| Crystal | Case | Theory | Remark | Result |
|---|---|---|---|---|
| substitutional N on an O site near the amorphous Al2O3/amorphous InGa3Zn2O8 interface | 0.7 Å into the amorphous Al2O3 from interface 1, at a site bonded to 3 Al, Fermi level at the VBM of amorphous InGa3Zn2O8, against N2 molecules and O2 molecules | DFT-r2SCAN | one site in one model; includes a wider rearrangement of the stack; not converged with the cell's size; not checked against measurements | formation energy of the defect with charge q = +1 4.24 eV |
| initially bare 4H-SiC(11-20) after adsorption of 0.9 O per nm² | cell area 1.07 nm² | r²SCAN+rVV10 | a rebuilt layer, which a real surface needn't reach; this coverage is unstable against its neighbours, or a lower structure was missed | Q_Bader (mean, before modification) of surface Si that ends up bonded to 1 added O 2.84 e; mean atoms-in-molecules (AIM) Bader charge after the modification for surface Si having 1 added O in its coordination shell 2.98 e; average initial length of the Si–C back bonds left unbroken by the modification, for surface Si atoms that bond to 1 added O 1.840 Å; mean Si–C back-bond length after modification, intact back bonds of surface Si bonded to 1 added O 1.882 Å |